Simulation summary

| compound | space group | system | method | remark | result |
|---|---|---|---|---|---|
| AlB2-type MgB2 | P6/mmm | Nb substituting for Mg, 1 in 8 | SCAN | doubtful: it includes the strain energy of another functional's geometry | substitution energy E_sub -1.52 eV |
| orthorhombic silver indium selenide | - | (010) face, 4.3 Å film | r2SCAN meta-GGA | - | electron affinity (EA) 3.83 eV |
| BaSr2Fe2SnO9 | P-3m1 | - | HSE06 hybrid DFT | - | mean atomic volume 12.3 Å³ per atom |
| Ti2W3N5 | P-6m2 | neutral N vacancy (site 3 of 3), 40-atom cell | SCAN+rVV10 | - | density of states within about 0.4 eV of the Fermi energy 0.326 states/eV per atom |
| Ti4W4Co4NiPt3 | Immm | - | MACE-MPA-0 (machine-learned potential) | - | bulk elastic modulus 232 GPa |
| Y3Pd2Ga3Ge (yttrium palladium gallium germanide) | P-62m | (10-10) face, 19.1 Å film | SCAN+rVV10 | - | calculated E_gap 0.00 eV |
| V3InC2 (vanadium indium carbide) | P63/mmc | In_V^{0} (3-fold site), 48-atom cell | DFT (PBEsol) | - | density of states within about 0.4 eV of the Fermi energy 0.594 states/eV per atom |
| La2H5 (lanthanum hydride) | I41/amd | (110) face, 9.7 Å film | r2SCAN meta-GGA | - | work function 1.64 eV |
| Sn2Ge5Si | Pm | As substituting for Sn (next to 2 Ge and 2 Si), 25% As | DFT (PBEsol) | - | density of states within about 0.4 eV of the Fermi energy 0.222 states/eV per atom |
| Ba3CaRu2O9 (barium calcium ruthenium oxide) | P63/mmc | - | DFT (PBEsol) | not the ground state | formation energy -2.19 eV/atom |
| KLiS (potassium lithium sulfide) | - | film, in (100) orientation,, about 13 Å thick, with Na for the outermost K | DFT (PBEsol) | - | valence band maximum below the vacuum level 4.68 eV |
| potassium tribromide (KBr3) | R-3m | (10-10) face, 10.7 Å film | HISS | - | valence band maximum below the vacuum level 7.30 eV |
| Ga3AlSeTe5 | Cm | (010) face, 8.3 Å film | WC | - | valence band maximum below the vacuum level 5.37 eV |
| PtNiO2 (platinum nickel oxide) | - | film, in (11-20) orientation,, about 7 Å thick (on the ordered crystal's own axes) | DFT (PBEsol) | not the ground state | work function 4.78 eV |
| Sn3GeSSe7 | Cm | - | HSE06+D3 | - | calculated E_gap 1.19 eV |
| ScInSe2 (scandium indium selenide) | R-3m | (11-20) face, 9.6 Å film | TASK | - | calculated E_gap 1.09 eV |
| Al5As2Sb3 | Cm | Sn_Sb (site 2 of 2), 1 in 9 | WC | doubtful | net magnetic moment of the simulation cell (spin only) 0.011 Bohr magnetons; maximum local spin moment 0.002 Bohr magnetons |
| barium orthosilicate (Ba2SiO4) | P21/m | - | DD-r²SCANH | - | calculated max. energy gap near E_F 7.756 eV; calculated E_LUMO − E_HOMO 7.756 eV |
| Ta2W2Se7Te | Pm | Fe_Ta (next to 5 Se and 1 Te), 1 in 4 | r²SCAN+rVV10 | - | unit cell dimension a 5.864 Å; b-axis length 3.385 Å; length of lattice vector c 13.18 Å; ⟨d⟩ from the doped site to its 6 NNs 2.556 Å; ΔV_atom/V_atom -1.213 % |
| HgZnSe2 (mercury zinc selenide) | P1 | V_Zn^{0} (site 1 of 2), 32-atom cell | TASK | - | calculated max. energy gap near E_F 1.174 eV; calculated E_LUMO − E_HOMO 0.000 eV |
| intermetallic Ti3CuZn2 | P4/mmm | - | r²SCAN+D3(BJ) | - | formation energy -0.17 eV/atom |
| CaCo2Si2N | I4/mmm | (100) face, 3.7 Å film | r2SCAN meta-GGA | - | ⟨d_NN⟩ 2.002 Å; vertical distance between the film's topmost and bottommost nuclei 2.465 Å; minimum interatomic distance 1.704 Å |
| intermetallic Nb8V2Mo | C2/m | - | HSE03 | - | density of states within about 0.4 eV of the Fermi energy 1.119 states/eV per atom |
| Cs2AgVS4 (cesium silver vanadium sulfide) | Fddd | (010) face, 10.5 Å film | r2SCAN meta-GGA | - | surface energy 0.25 J/m^2 |